Calculated properties

LiCd<sub>2</sub>GaTe<sub>4</sub> in #82 | r²SCAN+rVV10 | bulk modulus: 37 GPa
Zr<sub>2</sub>CoCuSn<sub>2</sub> in #115 | GGA-PBEsol | bulk modulus: 128 GPa